DFT results

[r2SCAN meta-GGA] amorphous oxide of Ga and Zn in the atomic ratio 1:5, Zn atom (bonded to 4 O; 3.86 Å from the defect) at an O vacancy holding one H (charge +1; as H on metal; the missing O was bonded to 1 Ga and 2 Zn; nearest metals Zn at 1.7 Å, Zn at 1.9 Å, Ga at 2.4 Å, Zn at 2.8 Å and Zn at 2.8 Å) (remark: such values missed their lab check; a learned potential made the glass): quadrupole coupling C_Q of ⁶⁷Zn = 13.4 MHz, field-gradient asymmetry η = 0.46